Ga1 Pd1 V1 in P6_3/mmc / LDA (remark: not the ground state; doubtful) / ΔH_f -0.37 eV atom⁻¹
Al4 Ca2 Ga3 Pd1 in P-4m2 / r²SCAN / bulk elastic modulus 72 GPa
Cu3 In1 in Fm-3m / r2SCAN+SOC / electronic density of states near the Fermi level (within about 0.2 eV) 0.258 states/eV per atom / average v_F 12.79 10⁵ m/s
Cd3 Pb2 S4 Se1 in R3m / LDA (remark: doubtful) / m_e* 0.23 m_e
Al1 Ga1 La4 Ru4 in C2 / GGA-PBEsol / ΔH_f -0.37 eV atom⁻¹
Pt3 Te2 in R32, ε_biax = +0.75% in the (11-20) plane / r²SCAN / theoretical bandgap 0.00 eV
CuS2TaO7 in Cmcm / r²SCAN (remark: doubtful: it includes the strain energy of another functional's geometry) / ΔH_f -1.62 eV atom⁻¹
O6 Pb2 Sn1 Ti1 in Fm-3m / GGA-PBEsol / hole effective mass (harmonic mean over directions) 0.526 m_e
Cu1 In1 Ir1 Zr1 in F-43m / SCAN / theoretical bandgap 0.00 eV
PuCl3, sheet / GGA-PBEsol / mean distance to the closest neighbouring atom 2.752 Å / distance between the outermost atomic planes 4.075 Å / unit cell dimension a 3.846 Å / cell parameter along the b axis 8.443 Å / average distance from the Cl site to the atoms in its nearest-neighbour shell 3.077 Å
As1 B8 P3 Sb4 in C2 / PET-OMAD-S (machine-learned potential) / Debye temperature Θ_D from the average sound velocity 568.6 K
Ni3Sn4 in P-3m1 / r²SCAN / D_calc 8.165 g/cm3 / mean distance to the closest neighbouring atom 2.570 Å / unit cell dimension a 3.783 Å / c lattice constant 10.68 Å / ⟨d_NN⟩ (Ni site, 6-fold coordination) 2.581 Å; vs measured: Ni3Sn4 (C2/m): density = 8.65 g/cm³ (298 K)
Hg3 Se2 Sn2 Te3 in C2/m / r²SCAN / electronic density of states near the Fermi level (within about 0.2 eV) 0.324 states/eV per atom
C4 Co1 Fe1 Mn2 in I-4, ε_[001] = -3.6%, uniaxial / MACE-MPA-0 (machine-learned potential) / mean atomic volume 9.2 Å³ per atom
Cu2SiSe3 in Cc / LC-ωPBE / E_onset (α = 10 μm⁻¹) 6.504 eV / 589 nm reflectivity 15.00 % / n at 589 nm 2.264 / optical constant k at λ = 589 nm 0.000 / n at 193 nm 3.125 / optical constant k at λ = 193 nm 0.070
Co1 Ni4 Pt5 in P4/mmm / r²SCAN / magnetic moment 0.73 μB/atom